First-principles data

DFT-r2SCAN predicts that BaCa2Pt9 (R-3m) has a ΔEf of -0.80 eV atom⁻¹.
DFT-r2SCAN predicts that monoclinic palladium ruthenium fluoride Pd2RuF8 (C2/m, No. 12) has a ΔEf of -1.64 eV atom⁻¹.
DFT-r2SCAN predicts that monoclinic Ir2Zn intermetallic (C2/m, No. 12) has a ΔEf of -0.10 eV atom⁻¹.
DFT-r2SCAN gives orthorhombic LiVO2(TeO3) (P212121, No. 19) a ΔEf of -1.99 eV atom⁻¹.
DFT-r2SCAN predicts that orthorhombic nickel platinum phosphide Ni2PtP (Cmcm, No. 63) has a ΔEf of -0.45 eV atom⁻¹.
DFT-r2SCAN gives orthorhombic thallium nickel plutonium sulfide TlNiPu2S4 (Cmcm, No. 63) a ΔEf of -1.50 eV atom⁻¹.
DFT-r2SCAN predicts that orthorhombic Fe2Ni3Rh intermetallic (Cmmm, No. 65) has a ΔEf of -0.12 eV atom⁻¹.
r2SCAN+U gives monoclinic cobalt dioxide (CoO2) (C2/m, No. 12) a ΔEf of -0.87 eV atom⁻¹.